Simulation summary

Crystal; Space group; Case; Method; Remark; Result
β-Ga2O3; C2/m; Li on Ga's site next to N on O's site, charge +3, at a 4-fold site of Ga and a 3-fold site of O, C1 symmetry, local vibrational mode: the 3rd highest of 3; DFT (r2SCAN); may lie within the host's longitudinal optical band; "fraction of the mode's kinetic energy on one O atom 1.73 Å from the defect Li atom 0.64; mode kinetic energy fraction on the defect Li 0.19"
bare InP(110); -; "surface P atom (bonded to 3 In, and to Hf of the adsorbate; 0.1 Å below the adsorbate-free surface's top heavy atom) beside intact adsorbed Hf(NMe2)4, coverage 0.68 per nm²"; r2SCAN+rVV10; -; "shortest P–In bond 2.52 Å; largest bond length d(P–In) 2.55 Å; interatomic distance of the P-Hf bond (substrate to adsorbate) 2.84 Å"
one scandium atom incorporated in MnP-type RhSi at the rhodium lattice site 0.8 Å below the (011) surface terminated by silicon; -; scandium atom shifts off its nominal site on relaxing, crystal axes b < a < c; BEEF-vdW on rescaled rev-vdW-DF2 geometries; the same calculation in rev-vdW-DF2 missed its lab check on pure metals; "energy to replace one rhodium atom with scandium using the elemental solids as reservoirs 0.76 eV; E_seg (vs. equivalent site 3.3 Å deep, negative when this site is preferred) -0.12 eV"
reaction Ir(PF3)* → Ir* + PF3* on Si-terminated IrSi(011) (axes b < a < c) precovered with 10.2 P per nm²; -; lateral cell area: 1.57 nm²; RPBE//rev-vdW-DF2; "the surface itself rearranges; the layer rearranges into a higher form than its reference, and a lower one may exist; an adsorbed state may be short-lived; the top lies below the separated reactants or products"; reverse activation energy relative to the separately adsorbed products -0.19 eV
4H-SiC; -; antisite Si on the C sublattice complexed with a native C interstitial, 4H polytype, charge +1, spin 1/2, on the quasi-cubic site of C, about Cs symmetry, nucleus: Si with 3 C at 1.85 to 1.87 Å and 1 Si at 2.18 Å, 2.93 Å from the atom with the most spin, mean of 2 alike; r2SCAN on HSE06 geometries; this charge is never the stable one; Voronoi spin population of the atom 0.041 electrons
gas-phase protolysis Cu(hfac)(vtms) + N2H4 → Cu(NH2NH)(vtms) + Hhfac; -; Hhfac: hexafluoroacetylacetone (enol), hfac: hexafluoroacetylacetonate, vtms: vinyltrimethylsilane, SiC5H12; ωB97X-D3(BJ); -; "internuclear separation of the reacting Cu–O bond in the first reactant 1.97 Å; MBO(Cu–O) for the reacting bond in the first reactant 0.84; Hirshfeld atomic charge on copper in reactant 1 0.46 e; H–N bond length (reacting bond, second reactant) 1.02 Å; MBO(H–N) for the reacting bond in the second reactant 0.99"
elementary step SiH2Cl2* → SiHCl2* + H* on RuSi(110) (CsCl structure, Ru/Si termination) precovered with 12.3 O nm⁻²; -; lateral cell area: 0.97 nm²; rev-vdW-DF2; "this method missed its lab check on clean surfaces' barriers; the surface itself rearranges; it may split as it lands; the layer has a lower arrangement that the search missed; the search may have missed a lower arrangement of the layer; may include a further rebuilding of the surface; no saddle, and the path may rise further"; barrier along the proposed path, relative to the adsorbed reactant 0.47 eV
amorphous InGaZnO4 network; -; reaction In-O + H2 → In-H + H-O of one molecule with one In-O bond, site: one bond selected for low TS energy, length: 2.09 Å, attacked In neighbours: 5 O, leaving O neighbours: 1 Zn + 2 In, angles to the bond at O: 93°, 132°; r2SCAN+rVV10; "not checked against measurements; a learned potential made the glass; other bonds change too; the search is unsure in glasses with a metal; includes a lasting rearrangement of the glass"; ΔE(free molecule + empty glass → pre-reaction complex) 0.34 eV
ZrO2 in the tetragonal P42/nmc phase with 9.38% gallium and 9.38% vanadium substitution on the cation sublattice; -; no applied stress, one SQS realization with cell contents Zr26Ga3V3O64; hybrid DFT (HSE06); "the same calculation in r2SCAN+rVV10 missed its lab check; the tetragonal cell is distorted, and is tetragonal only on average; functionals disagree widely"; "mean static dielectric constant at fixed strain 28.7; lowest principal static κ at fixed strain 18.2; intermediate principal component of the static permittivity tensor (clamped) 29.3; maximum principal static dielectric constant, strain-clamped 38.5"
freestanding (100)-oriented antipolar Pbca ZrO2 thin film with a thickness of 4 cation layers; -; Miller indices referred to a 10.1 × 5.3 × 5.1 Å cell, clean surface; HSE06 on r2SCAN+rVV10 geometries; "not checked against measurements; it may have no barrier to the lower form; only metastable"; "specific surface energy (mean of both faces) 1.74 J m-2; E_rel (reference: bulk monoclinic P21/c) 783.5 meV per cation; absolute vacuum-level difference between the two surfaces 0.00 eV"
intermediate in the aqueous cleavage of the Ge-O bond of Ge(OH)3-OSiH3 (a cluster model of SiGe's oxide) by HF2⁻; -; "1 further explicit water, etchant at 1 mol/L, associative path; at this point: adduct"; B3LYP-D4/C-PCM; -; "d(Ge–O) for the bond to the leaving group 1.794 Å; Ge-F bond length (entering group) 1.884 Å; angle between the newly formed bond and the leaving-group bond 90 degrees"
splitting of the silicon model compound SiH2(SiH3)-SiH3 at the Si-Si bond by the HF2⁻ anion in water; -; 6 extra explicit H2O, [etchant] = 1 M, associative pathway; ωB97M-V/SMD//B3LYP-D4; this method missed its lab check; electronic energy of the product complex relative to the isolated reactants -103.0 kJ mol⁻¹
wurtzite AlN; No. 186; Li atom occupying an Al lattice site complexed with a Zn atom occupying an Al lattice site, charge -1, spin 1, about Cs symmetry, nucleus: Al with 4 N at 1.87 to 1.91 Å, 1.91 Å from the atom with the most spin; hybrid DFT (HSE06); -; "aluminum-27 nuclear quadrupole coupling eQV_zz/h 5.52 MHz; η_EFG 0.46; Voronoi spin population of the atom 0.001 electrons; spin-up minus spin-down s occupation in the atom's PAW sphere -0.003 electrons; p-orbital spin population in the atom's PAW sphere -0.005 electrons; d-projected spin magnetization within the atom's PAW sphere 0.004 electrons"
amorphous In-Ga oxide (In:Ga = 1:5); -; "Ga atom (bonded to 4 O; 3.63 Å from the defect) at an O vacancy holding one H (charge +1; as H on metal; the missing O was bonded to 3 Ga; nearest metals Ga at 1.5 Å, Ga at 1.9 Å, Ga at 3.4 Å, Ga at 3.6 Å and Ga at 3.6 Å)"; LAK on r2SCAN geometries; "such values missed their lab check; a learned potential made the glass; includes a lasting rearrangement of the glass"; C_Q(⁷¹Ga) 29.9 MHz
aqueous conversion of [VO(H2PO4)(H2O)4]⁺ (distorted octahedral, doublet, ligand bound by 1 phosphoryl O, protonated at phosphoryl O ×2) to [VO(H2PO4)(H2O)3]⁺ (square pyramidal, doublet, ligand bound by 1 phosphoryl O, protonated at phosphoryl O ×2); -; "balanced by liquid water; ligand, in any protonation state: phosphate"; PBE0-D3(BJ)/SMD//B3LYP-D4 with no outer waters; not checked against measurements; ΔG° at 25 °C 2.8 kJ mol⁻¹
non-crystalline In–Ga–Zn oxide with [In]:[Ga]:[Zn] = 5:1:6; -; "O atom (bonded to 2 In and 2 Zn; 2.94 Å from the defect) at interstitial H (charge -1; as H on metal; nearest metals Zn at 1.6 Å, In at 2.6 Å, Zn at 2.7 Å, Ga at 3.1 Å and Zn at 3.1 Å)"; DFT (r2SCAN); "such values missed their lab check; a learned potential made the glass; usually not the lowest form at this charge; includes a lasting rearrangement of the glass"; "¹⁷O quadrupolar coupling constant C_Q 2.81 MHz; quadrupolar asymmetry 0.47"